DFT results

Crystal  Theory  Result
P41212 TeO2(100) on I4/mmm La2O2Te(101)  r2SCAN+rVV10  ideal work of separation (W_sep) 0.92 J/m²; shortest interatomic distance across the interface 1.88 Å; interface dipole Δ 1.20 eV
β′-TaRu(101)/monoclinic Pt5Se4(10-2) interface  r2SCAN+rVV10  ideal work of separation (W_sep) 2.77 J/m²; shortest interatomic distance across the interface 2.48 Å; work function of TaRu minus that of Pt5Se4 -0.65 eV
rhombohedral PdCoO2(0001)/L12 ThRh3(111) interface  r2SCAN+rVV10  ideal work of separation (W_sep) 4.52 J/m²; shortest interatomic distance across the interface 2.73 Å; work function of PdCoO2 minus that of ThRh3 0.40 eV
orthorhombic Sr2Ge(001)/tetragonal WO3(001) interface  r2SCAN+rVV10  ideal work of separation (W_sep) 1.96 J/m²; shortest interatomic distance across the interface 1.92 Å; interface dipole Δ -3.77 eV